DFT results

With r2SCAN, we obtain for Ag3GeF7 in R3m (+3% uniaxial strain along [11-20], other dimensions held) (remark: doubtful) a hole mass (harmonic mean over directions) of 3.553 m_e.
With AK13, we obtain for GaAl4As2Sb3 in I-4m2 ((001) biaxial strain, ε = -1%) a hole mass (harmonic mean over directions) of 0.264 m_e.
With r2SCAN, we obtain for YCoZn4 in F-43m (at 10 GPa) a hole mass (harmonic mean over directions) of 0.224 m_e.
With r2SCAN, we obtain for NaNbWO6 in P-421m (+0.5% biaxial strain in the (001) plane) a hole mass (harmonic mean over directions) of 3.639 m_e, an energy relative to the unstrained cell of 0.480 meV/atom and a mean in-plane stress, positive in tension of 1.484 GPa.